| Compound | System | Method | Remark | Result |
|---|---|---|---|---|
| rutile-phase TiO2 with 1 substitutional Si on the Ti sublattice per 8-formula-unit supercell | stress-free, space group C2/m, the ideal rutile cell's axes a ≤ b | PBEsol on r2SCAN+rVV10 geometries | not checked against measurements | average a-axis dynamical effective charge of oxygen -2.87 e; average Born effective charge of O along the b axis -2.87 e; average Born effective charge of O along the c axis -3.49 e |
| rutile-phase TiO2 doped substitutionally with 2 Ga in place of Ti and interstitially with 2 Li per 8 formula units | lowest-energy arrangement identified, zero stress, space group C2, ideal rutile cell setting with a ≤ b | PBEsol on r2SCAN+rVV10 geometries | not checked against measurements; functionals give different forms of the rutile cell | average a-axis dynamical effective charge of oxygen -2.39 e; average Born effective charge of O along the b axis -2.34 e; average Born effective charge of O along the c axis -3.11 e; average a-axis dynamical effective charge of lithium 1.19 e; average Born effective charge of Li along the b axis 1.13 e; average Born effective charge of Li along the c axis 1.05 e |
| rutile TiO2 with 2 Y for Ti and 1 O vacancy in 8 formula units | lowest arrangement found, (110) film clamped to the lattice of MoO2, space group P1, the ideal rutile cell's axes a ≤ b | PBEsol on r2SCAN+rVV10 geometries | not checked against measurements; the rutile cell is partly reconstructed; functionals give different space groups; for one orientation of the dopants | average a-axis dynamical effective charge of oxygen -2.28 e; average Born effective charge of O along the b axis -2.38 e; average Born effective charge of O along the c axis -2.75 e |
| perovskite-phase SrTiO3 with La occupying 1 of the Sr sites and Al occupying 1 of the Ti sites in 4 formula units | lowest arrangement found, (110) film at -2% biaxial strain, space group Pm, pseudocubic axes a ≤ b | PBEsol on r2SCAN+rVV10 geometries | not checked against measurements; for one orientation of the dopants; its symmetry isn't settled | average a-axis dynamical effective charge of oxygen -2.95 e; average Born effective charge of O along the b axis -2.95 e; average Born effective charge of O along the c axis -2.94 e |
| anatase TiO2 co-doped with 2 Sc on Ti and 2 F on O sites per 8 formula units | lowest-energy configuration found, relaxed to zero stress, space group C2/m, parent anatase axes with a ≤ b | PBEsol on r2SCAN+rVV10 geometries | not checked against measurements | average a-axis dynamical effective charge of oxygen -2.69 e; average Born effective charge of O along the b axis -3.22 e; average Born effective charge of O along the c axis -2.45 e; average a-axis dynamical effective charge of fluorine -2.39 e; average Born effective charge of F along the b axis -0.72 e; average Born effective charge of F along the c axis -1.57 e |
| Al/F co-substituted rutile TiO2 (1 Ti-site Al and 1 O-site F per 8 f.u.) | stress-free Cm structure, most stable atomic arrangement found, ideal rutile cell setting (a ≤ b) | PBEsol on r2SCAN+rVV10 geometries | not checked against measurements | average a-axis dynamical effective charge of oxygen -2.83 e; average Born effective charge of O along the b axis -2.83 e; average Born effective charge of O along the c axis -3.37 e; average a-axis dynamical effective charge of fluorine -1.57 e; average Born effective charge of F along the b axis -1.57 e; average Born effective charge of F along the c axis -1.69 e |
| a (110) superlattice of perovskite SrTiO3 and LaAlO3 | 3 and 1 cation planes in turn, stress-free, space group Pmma, pseudocubic axes a ≤ b | PBEsol on r2SCAN+rVV10 geometries | not checked against measurements | average a-axis dynamical effective charge of oxygen -2.98 e; average Born effective charge of O along the b axis -2.98 e; average Born effective charge of O along the c axis -3.01 e |
| perovskite SrHfO3 | (110) film at -2% biaxial strain, space group Pnma, pseudocubic axes a ≤ b | PBEsol on r2SCAN+rVV10 geometries | not checked against measurements | average a-axis dynamical effective charge of oxygen -2.74 e; average Born effective charge of O along the b axis -2.74 e; average Born effective charge of O along the c axis -2.75 e |
| Be-doped rock-salt MgO (2 Be replacing Mg in 16 formula units) | one quasi-random cell, (111) film clamped to the lattice of NbN, space group P1, pseudocubic axes a ≤ b ≤ c | PBEsol on r2SCAN+rVV10 geometries | not checked against measurements | average a-axis dynamical effective charge of oxygen -1.97 e; average Born effective charge of O along the b axis -1.98 e; average Born effective charge of O along the c axis -1.98 e |
| perovskite superlattice with SrTiO3 and LaScO3 layered parallel to the (110) plane | repeat unit of 1 then 1 cation layers, unstressed, symmetry P21, pseudocubic cell with b ≥ a | PBEsol on r2SCAN+rVV10 geometries | not checked against measurements | average a-axis dynamical effective charge of oxygen -2.83 e; average Born effective charge of O along the b axis -2.93 e; average Born effective charge of O along the c axis -2.77 e |
| perovskite SrTiO3 with 1 substitutional Ti_Sr and 1 V_Sr in 4 formula units | minimum-energy configuration among those sampled, fully optimized, P1 symmetry, a ≤ b ≤ c in pseudocubic notation | PBEsol on r2SCAN+rVV10 geometries | not checked against measurements | average a-axis dynamical effective charge of oxygen -2.79 e; average Born effective charge of O along the b axis -2.73 e; average Born effective charge of O along the c axis -2.44 e |
| perovskite SrTiO3 with 1 La for Sr and 1 Al for Ti in 4 formula units | lowest arrangement found, (110) film clamped to the lattice of SrRuO3, space group P1, pseudocubic axes a ≤ b | PBEsol on r2SCAN+rVV10 geometries | not checked against measurements; for one orientation of the dopants; its symmetry isn't settled | average a-axis dynamical effective charge of oxygen -2.97 e; average Born effective charge of O along the b axis -2.91 e; average Born effective charge of O along the c axis -2.96 e |
| Ruddlesden-Popper Ba3Zr2O7 | (001) film at -2% biaxial strain, space group Ccce, the ideal Ruddlesden-Popper cell's axes a ≤ b | PBEsol on r2SCAN+rVV10 geometries | not checked against measurements | average a-axis dynamical effective charge of oxygen -2.87 e; average Born effective charge of O along the b axis -2.87 e; average Born effective charge of O along the c axis -2.77 e |
| rock-salt MgO with 2 Be for Mg in 16 formula units | one quasi-random cell, (111) film at 0% biaxial strain, space group Cm, pseudocubic axes a ≤ b ≤ c | PBEsol on r2SCAN+rVV10 geometries | not checked against measurements | average a-axis dynamical effective charge of oxygen -1.96 e; average Born effective charge of O along the b axis -1.96 e; average Born effective charge of O along the c axis -1.97 e |
| rutile-phase TiO2 doped substitutionally with 1 Sc in place of Ti and interstitially with 1 Li per 8 formula units | lowest-energy arrangement identified, zero stress, space group P1, ideal rutile cell setting with a ≤ b | PBEsol on r2SCAN+rVV10 geometries | not checked against measurements | average a-axis dynamical effective charge of oxygen -2.72 e; average Born effective charge of O along the b axis -2.92 e; average Born effective charge of O along the c axis -3.46 e; average a-axis dynamical effective charge of lithium 0.94 e; average Born effective charge of Li along the b axis 1.09 e; average Born effective charge of Li along the c axis 0.90 e |
| rutile-type TiO2–ZrO2 superlattice with (100) interfaces | 1/3 cation-plane sequence, zero-stress P2 structure, undistorted rutile reference frame | PBEsol on r2SCAN+rVV10 geometries | not checked against measurements | average a-axis dynamical effective charge of oxygen -2.82 e; average Born effective charge of O along the b axis -2.83 e; average Born effective charge of O along the c axis -3.10 e |
| anatase TiO2 co-doped with 1 Ga substituting for Ti and 1 interstitial Li per 8 formula units | lowest-energy configuration found, zero stress, space group P222, axes of the ideal anatase cell with a ≤ b | PBEsol on r2SCAN+rVV10 geometries | not checked against measurements | average a-axis dynamical effective charge of oxygen -3.10 e; average Born effective charge of O along the b axis -3.10 e; average Born effective charge of O along the c axis -2.72 e; average a-axis dynamical effective charge of lithium 0.98 e; average Born effective charge of Li along the b axis 0.98 e; average Born effective charge of Li along the c axis 1.08 e |
| Hf-substituted anatase TiO2 (1 Hf on Ti sites per 8 formula units) | sp. gr. P-42m, zero applied stress, in the ideal anatase basis with b ≥ a | PBEsol on r2SCAN+rVV10 geometries | not checked against measurements | average a-axis dynamical effective charge of oxygen -3.19 e; average Born effective charge of O along the b axis -3.19 e; average Born effective charge of O along the c axis -2.79 e |
| (001)-stacked superlattice of MgO and BeO, both in the sodium chloride structure | repeat unit of 3 then 1 cation layers, unstressed, symmetry P21, pseudocubic cell with b ≥ a | PBEsol on r2SCAN+rVV10 geometries | not checked against measurements; functionals give different space groups | average a-axis dynamical effective charge of oxygen -1.90 e; average Born effective charge of O along the b axis -1.95 e; average Born effective charge of O along the c axis -1.99 e |
| rutile TiO2 with 1 Sn for Ti in 8 formula units | (110) film clamped to the lattice of IrO2, space group P1, the ideal rutile cell's axes a ≤ b | PBEsol on r2SCAN+rVV10 geometries | not checked against measurements | average a-axis dynamical effective charge of oxygen -3.02 e; average Born effective charge of O along the b axis -3.02 e; average Born effective charge of O along the c axis -3.35 e |
| anatase polymorph of TiO2 with 2 O-site vacancies and substitution of 4 Ti by Y per 8 formula units | lowest-energy configuration found, relaxed to zero stress, space group C2/c, parent anatase axes with a ≤ b | PBEsol on r2SCAN+rVV10 geometries | not checked against measurements; the anatase cell is probably only metastable; the anatase cell is partly reconstructed | average a-axis dynamical effective charge of oxygen -2.39 e; average Born effective charge of O along the b axis -2.41 e; average Born effective charge of O along the c axis -2.47 e |
| perovskite polymorph of CaHfO3 | (111) epilayer with +2% biaxial strain, sp. gr. P21/c, pseudocubic a ≤ b ≤ c | PBEsol on r2SCAN+rVV10 geometries | not checked against measurements | average a-axis dynamical effective charge of oxygen -2.70 e; average Born effective charge of O along the b axis -2.70 e; average Born effective charge of O along the c axis -2.64 e |
| Si-substituted anatase TiO2 (4 Si on Ti sites per 8 formula units) | stress-free P2221 structure, one SQS configuration, indexed on the ideal anatase cell with a ≤ b | PBEsol on r2SCAN+rVV10 geometries | not checked against measurements | average a-axis dynamical effective charge of oxygen -2.49 e; average Born effective charge of O along the b axis -2.49 e; average Born effective charge of O along the c axis -2.29 e |
| perovskite polymorph of NaNbO3 | stress-free, space group Cc, pseudocubic axes a ≤ b ≤ c | PBEsol on r2SCAN+rVV10 geometries | not checked against measurements; functionals give different space groups | average a-axis dynamical effective charge of oxygen -2.89 e; average Born effective charge of O along the b axis -2.88 e; average Born effective charge of O along the c axis -2.88 e |